Formula, Symmetry, System, Functional, Remark, Result
"zinc and titanium co-doped AlN, hexagonal BN-like polymorph with planarity enforced, 4.17% and 4.17% of cation sites respectively", -, "stress-free, one quasi-random Al44Zn2Ti2N48 cell", r2SCAN+rVV10, -, effective coordination number of N 4.7; mean bond length of N 1.951 Å
gaseous Zn4(dmae)4(Me)4, -, "from the crystal with space group P42/n, 2 formula units per primitive cell", rev-vdW-DF2, -, dipole moment 0.03 D; lowest harmonic wavenumber 19 cm-1; mean Zn-O bond length 2.004 Å; mean Zn-C bond length 1.968 Å; mean Zn-N bond length 2.250 Å
free pair of neutral cadmium and cesium atoms, -, "lowest electronic state found, relative to the separate atoms", scalar-relativistic PBE0, not checked against measurements, interaction energy (0.8 Å apart) 742.3 eV; interaction energy (0.9 Å apart) 471.9 eV; interaction energy (1 Å apart) 299.7 eV; interaction energy (1.1 Å apart) 192.9 eV; interaction energy (1.2 Å apart) 126.9 eV; interaction energy (1.3 Å apart) 85.50 eV
cubic diamond (C), -, "substitutional titanium, in its lowest form at each charge", DD-r2SCAN, -, "lowest principal value of the elastic dipole (positive if it expands the crystal) (charge +1, Fermi level at the valence band top) 15.0 eV; middle principal value of the elastic dipole (positive if it expands the crystal) (charge +1, Fermi level at the valence band top) 38.6 eV; highest principal value of the elastic dipole (positive if it expands the crystal) (charge +1, Fermi level at the valence band top) 45.7 eV"
rutile SnO2, P42/mnm, "Ca on Sn's site, charge -2", HSE06, -, distance from Ca to O (the 2 nearest O) 2.20 Å; stretching force constant between Ca and O (the 2 nearest O) 5.7 eV/Å²; distance from Ca to O (the 3rd to 6th nearest O) 2.24 Å; stretching force constant between Ca and O (the 3rd to 6th nearest O) 4.5 eV/Å²
"HI adsorbed on the I-precovered (4.3 nm⁻²), Al/Ni-terminated NiAl(110) surface", -, 0.94 nm² cell, r2SCAN+rVV10//rev-vdW-DF2, the same calculation in rev-vdW-DF2 missed its lab check on clean surfaces; an adsorbed state may be short-lived; it binds differently on the clean surface, change in adsorption energy from the clean surface (positive if weaker) 0.10 eV
amorphous In-Ga-Zn-O (In:Ga:Zn = 1:3:2), -, "In atom (neighbours O at 2.01, 2.04, 2.06 and 2.12 Å; nearest metal Ga at 3.21 Å), defect-free, quenched sample 1", LAK ΔSCF on r2SCAN geometries, not checked against measurements; a learned potential made the glass, core-level In 3d binding-energy shift (relative to its element's mean in the defect-free film) 0.05 eV
"antipolar orthorhombic (Pbca) ZrO2 with Gd on 12.5% of the cation sites, Ti on 6.25% of the cation sites and compensating vacancies on 3.12% of the O sites", -, "stress-free, one quasi-random Zr26Gd4Ti2O62 cell", r2SCAN, not checked against measurements; the polar phase is strongly distorted, energy relative to the polar Pca21 phase 1.6 meV per formula unit
a-HfO2 slab with 6.7 surface OH per nm², -, "reaction [C6H6N]* + Hf(MeCp)2Me(OMe) → Me* + [C6H6N]Hf(MeCp)2(OMe) (Hf(MeCp)2Me(OMe) = methoxo(methyl)bis(methylcyclopentadienyl)hafnium) at a full inhibitor layer of aniline (bound by aniline + OH* → C6H6N* + H2O; 4.2 per nm²), 1.19 nm² cell, gas at 10 Pa", transition-state theory on r2SCAN+rVV10, "not checked against measurements; a higher saddle may lie on the way; from a constrained structure, not a true saddle; one patch of a glass that a learned potential made; with estimated vibrations", "log10 of the net rate per site in s⁻¹, ignoring competing reactions (150 °C) -26.6; log10 of the net rate per site in s⁻¹, ignoring competing reactions (250 °C) -22.3; log10 of the net rate per site in s⁻¹, ignoring competing reactions (350 °C) -19.4"
the reaction MoI2* → MoI* + I* on Mo(111), -, -, harmonic transition-state theory on optB88-vdW//rev-vdW-DF2, the same calculation in rev-vdW-DF2 missed its lab check on barriers, "log10 of the forward rate constant in s⁻¹ (200 °C) 8.8; log10 of the forward rate constant in s⁻¹ (300 °C) 9.4; log10 of the forward rate constant in s⁻¹ (400 °C) 9.8; log10 of the backward rate constant in s⁻¹ (300 °C, per site at unit coverages) 8.9"
LuOs2Si2, "I4/mmm, #139", "(110) top surface, current in that plane and perpendicular to [1-11], single crystal with fully diffuse surfaces", r2SCAN + a Boltzmann size-effect model, not checked against measurements; its bulk resistivity comes from a calculation that missed its lab check, square-wire resistivity at 295 K (5 nm wide) 44.9 μΩ cm; square-wire resistivity at 295 K (10 nm wide) 32.1 μΩ cm; square-wire resistivity at 295 K (20 nm wide) 25.9 μΩ cm
isolated Cu adatom at an Zn-alloyed B-type step edge on Cu(111) (Zn in alternate edge sites), -, -, transition-state theory on r2SCAN+rVV10, this method missed its lab check on barriers; the added element's arrangement is assumed, rate per path of hopping along the step's foot (25 °C) 980000 s⁻¹; rate per path of hopping along the step's foot (100 °C) 1.9e+07 s⁻¹; rate per path of hopping along the step's foot (250 °C) 5.5e+08 s⁻¹; rate per path of hopping along the step's foot (400 °C) 3.6e+09 s⁻¹
amorphous In-Ga oxide (In:Ga = 1:2), -, "O atom (of a hydroxyl; neighbours In at 2.13 Å (which has 6 O), In at 2.17 Å (6 O); H at 0.980 Å; 0.98 Å from the defect) at interstitial H (charge +1; as a hydroxyl; nearest metals Ga at 2.4 Å, In at 2.5 Å, Ga at 2.6 Å, In at 2.7 Å and Ga at 2.8 Å)", r2SCAN ΔSCF, "a learned potential made the glass; without the cell's charged background, about 0.2 eV higher per unit of positive charge", core-level O 1s binding-energy shift (relative to its element's mean in the defect-free film) 0.61 eV
an S vacancy near the interface of h-BN on monolayer MoS2, -, "1.5 Å into the monolayer MoS2 from interface 2, at a site bonded to 3 Mo", HSE06+D3(BJ), one site in one model; one charge is only metastable; not converged with the cell's size; a broken-symmetry spin state; this method missed its lab check, vertical level above valence band of monolayer MoS2 (charge -1 to -2) 2.30 eV; relaxation energy after the vertical transition (charge -1 to -2) 0.09 eV; vertical level above valence band of monolayer MoS2 (charge -2 to -1) 2.12 eV; relaxation energy after the vertical transition (charge -2 to -1) 0.08 eV; mass-weighted displacement ΔQ between the charge states (-1/-2) 3.3 amu^½ Å
"aqueous conversion of [Cu(CHN4)(H2O)4]⁺ (square pyramidal, doublet, ligand bound by 1 ring N) to [Cu(CHN4)(H2O)3]⁺ (square planar, doublet, ligand bound by 1 ring N)", -, "balanced by liquid water; ligand, in any protonation state: tetrazolate", ωB97M-V/SMD//B3LYP-D4 with no outer waters, not checked against measurements, standard Gibbs energy change at 25 °C 14.3 kJ/mol
SiGe (F-43m) at a substitutional Sb doping level of 8.7×10²⁰ cm⁻³ (Ge-site dopant fraction x = 3.7%), -, "ordered alloy, periodic array of neutral dopants, at the undoped r2SCAN lattice, no spin-orbit coupling", TASK on r2SCAN geometries, not checked against measurements, "band velocity relative to the undoped band's (corrected for the array's band folding, at the Fermi surface) 1; spectral weight kept by the unfolded band (at the Fermi surface) 98 %; share of the band on Sb (at the Fermi surface) 5.0 %; share of the band on the replaced atom before doping (at the Fermi surface) 2.0 %"
ZrTi2Ga4, "I4/mmm, #139", r2SCAN structure, r2SCAN, -, mean Fermi velocity 4.24 ×10⁵ m/s
amorphous InGaZnO4, -, "Zn atom (bonded to 4 O; 3.81 Å from the defect) at interstitial H (charge -1; as H on metal; nearest metals Zn at 1.7 Å, Zn at 1.7 Å, Ga at 2.8 Å, Zn at 3.4 Å and Ga at 3.5 Å)", HSE06 on r2SCAN geometries, such values missed their lab check; a learned potential made the glass; usually not the lowest form at this charge; includes a lasting rearrangement of the glass, quadrupole coupling C_Q of ⁶⁷Zn -18.6 MHz
"ZrO2 (polar orthorhombic, Pca2_1) co-doped with Ga on 6.25% and Sc on 6.25% of cation sites, with charge-compensating vacancies on 3.12% of the O sublattice", -, "stress-free, one quasi-random Zr28Ga2Sc2O62 cell", PBEsol, "not checked against measurements; the polar phase is strongly distorted; uncertain, as one strain is very soft", Hill bulk modulus 185 GPa; Hill shear modulus 77 GPa
β-Si3N4(0001) with 6.0 NH2 and 6.0 NH per nm², -, "band of the symmetric N-H stretch of hydrogen-bonded NH2 bonded to N (one mode per cell) at the reacting site after the step N-MoF5* + N2H4 → N-MoF4(NHNH2)* + HF (earlier: MoF6 binds at N-H and loses F as HF; one surface proton had also moved), 1.5 nm² cell", PBEsol, not checked against measurements; the product may have lower forms, "infrared intensity (per cell, field normal to the surface) 8.5 km/mol"
excess In atom in non-crystalline Si2N2O, -, Fermi level at mid-gap, r2SCAN, not checked against measurements; a learned potential made the glass, most stable charge state 1 e
Ru(0001) (clean surface), -, "reaction TiCl4 → TiCl3* + Cl* at a full inhibitor layer of butanethiol (bound by BuSH → C4H9S* + ½ H2; 5.7 per nm²), less one molecule per cell,, 1.57 nm² cell, gas at 10 Pa", transition-state theory on rev-vdW-DF2//r2SCAN+rVV10, "not checked against measurements; each molecule is taken to wait as the bound ion; from a constrained structure, not a true saddle; the adsorbed precursor is ionized, so this holds only at about one per cell; the inhibitors move aside, over an unknown barrier; the product can fall back, so it assumes a further step that takes 1 s; the top may be a constrained point on the way into the layer; with estimated vibrations", "log10 of the net rate per site in s⁻¹, ignoring competing reactions (150 °C) -5.3; log10 of the net rate per site in s⁻¹, ignoring competing reactions (250 °C) -6.7; log10 of the net rate per site in s⁻¹, ignoring competing reactions (350 °C) -7.6"
α-quartz SiO2(0001) with 9.7 geminal silanols per nm², -, "band of the bend of OH bonded to Si (mixed with the antisymmetric Si-O stretch of OH bonded to Si; motion of the slab's own bonds; the lower in wavenumber of 2 such; 5 modes per cell), 1.4 nm² cell", rev-vdW-DF2, not checked against measurements, "infrared intensity (per cell, field normal to the surface) 180 km/mol"
gaseous BCl, -, -, PBE0-D3(BJ), -, dipole moment 1.61 D; HOMO energy -7.47 eV; calculated HOMO-LUMO gap 5.53 eV; zero-point energy 5.1 kJ/mol; standard entropy at 298 K 213 J/(mol K); harmonic wavenumber of the strongest infrared band 844 cm-1
GaAs, "F-43m, #216", "Mn_Ga at the (111) intrinsic stacking fault, charge -1", HSE06 on r2SCAN geometries (VASP), not checked against measurements; uncertain by about 0.005 eV from the potential step across the fault, "segregation energy (on the site nearest the fault plane, negative if bound, from the side of the polar fault on which the guest's energy is lower) -0.032 eV"
Al(CH3) adlayer on the Al-terminated γ-TiAl(110) surface, -, 1.37 nm² cell, RPBE//rev-vdW-DF2, not checked against measurements, "mean formation energy per adsorbate (0.7 per nm², against Al(s), CH4(g) and H2(g)) -0.04 eV; mean formation energy per adsorbate (4.4 per nm², against Al(s), CH4(g) and H2(g)) 0.07 eV; mean formation energy per adsorbate (5.8 per nm², against Al(s), CH4(g) and H2(g)) 0.28 eV; mean formation energy per adsorbate (7.3 per nm², against Al(s), CH4(g) and H2(g)) 0.45 eV; mean formation energy per adsorbate (8.8 per nm², against Al(s), CH4(g) and H2(g)) 0.58 eV; mean formation energy per adsorbate (9.5 per nm², against Al(s), CH4(g) and H2(g)) 0.74 eV"
amorphous In-Zn oxide (In:Zn = 1:1), -, "O atom (bonded to 2 In and 3 Zn at 1.96 to 2.45 Å), defect-free, quenched sample 1", r2SCAN, such values missed their lab check; a learned potential made the glass, quadrupole coupling C_Q of ¹⁷O 1.30 MHz; field-gradient asymmetry η 0.42
3C-SiC, -, "hydrogen in an interstitial position, in the lowest form on its migration path", r2SCAN, not checked against measurements, "lowest principal value of the elastic dipole (positive if it expands the crystal) (charge +1, Fermi level at the valence band top) -1.0 eV; middle principal value of the elastic dipole (positive if it expands the crystal) (charge +1, Fermi level at the valence band top) 4.4 eV; highest principal value of the elastic dipole (positive if it expands the crystal) (charge +1, Fermi level at the valence band top) 5.8 eV"
gaseous AlH2(tBu), -, name: (tert-butyl)dihydridoaluminium, CCSD(T)//ωB97X-D3(BJ), not checked against measurements, adiabatic electron affinity 0.41 eV; anion vertical detachment energy 1.04 eV
clean tungsten (110) surface, -, "reaction WF5* → WF4* + F* (further dissociation; following WF6 → WF5* + F*; the grafted W is bonded to four W of the surface), 1.13 nm² cell", RPBE//r2SCAN+rVV10, not checked against measurements, "reaction energy -0.60 eV; reaction energy (to the product, at the best site found) -0.60 eV"
clean hexagonal La2O3(0001), -, "surface O atom (bonded to 3 La, and to Si of the adsorbate; 0.5 Å above the adsorbate-free surface's top heavy atom) beside the adsorbed product of the step SiMe3(NMe2) → SiMe3* + NMe2*, coverage 0.83 per nm²", HSE06 ΔSCF on r2SCAN+rVV10 geometries, "its lab check passed, but had no case like this; the product may have lower forms; a little less sure, as it converged slowly", "core-level O 1s binding energy (from the vacuum level of the adsorbate-free surface, calibrated to one measured line) 535.18 eV"
atomic O on the Si-terminated Mo3Si(110) surface, -, "1.5 O atoms/nm², most stable site", r2SCAN+rVV10 on rescaled rev-vdW-DF2 geometries, the same calculation in rev-vdW-DF2 missed its lab check on pure metals, "adsorption energy (O taken from gaseous H2O minus H2, negative if exothermic) -0.64 eV"